Simulation summary

formula & symmetry & theory & remark & energy of formation [eV/atom] \\
\hline
La4RuCuAu2 & Pmm2 & r²SCAN & - & -0.56 \\
Hf₃ZrPd₄Ge₄ & #8 & PET-OMAD-S (machine-learned potential) & - & -0.83 \\
Mn2CuCoSe4 & P-42m & rSCAN & doubtful & -0.48 \\
Sc₁₀HfZrAg₈ & #139 & PET-MAD-S 1.6 (machine-learned potential) & - & -0.21 \\
Pt₃PdNi₄ & #99 & OFR2 & - & -0.06 \\
NbFeSe₂ & #14 & HSE06+D3(BJ) & doubtful: it includes the strain energy of another functional's geometry & -0.61 \\
V₄Rh₄Co & #139 & PBEsol & - & -0.30 \\
ZrMn₆AlSn₅ & #187 & PBEsol & - & -0.17 \\
BaIrIn₂ & #160 & HSE06 & doubtful: it includes the strain energy of another functional's geometry & -0.37 \\
Mo₂SeTe₃ & #12 & HSE06 & doubtful: it includes the strain energy of another functional's geometry & -0.42 \\
Mg₃SnSSe₃ & #8 & r²SCAN & - & -1.17 \\
LuScC₃N₆ & #146 & HSE06 & - & -0.81 \\